Simulation summary

At the r²SCAN level, an O atom (bonded to 2 In, 1 Ga and 1 Zn; 2.93 Å from the defect) at an O vacancy (charge +2; the missing O was bonded to 1 In, 1 Ga and 2 Zn; nearest metals Ga at 2.2 Å, In at 2.4 Å, Zn at 2.7 Å, Zn at 2.9 Å and Ga at 3.3 Å) in a-InGaZnO₄ model prepared by cooling at 270 K/ps (remark: such values missed their lab check; a learned potential made the glass; the sign means little, as η is near 1) shows a C_Q(¹⁷O) of -4.24 MHz and an asymmetry parameter η of the electric field gradient tensor of 0.97.

At the LAK on r2SCAN geometries level, an O atom (bonded to 2 In and 1 Ga; 2.90 Å from the defect) at interstitial H (charge -1; as H on metal; nearest metals Ga at 1.5 Å, Ga at 2.5 Å, In at 2.6 Å, In at 3.0 Å and In at 3.1 Å) in amorphous In-Ga-Zn-O (In:Ga:Zn = 2:2:1) (remark: such values missed their lab check; a learned potential made the glass; usually not the lowest form at this charge; includes a lasting rearrangement of the glass) shows a C_Q(¹⁷O) of 4.70 MHz.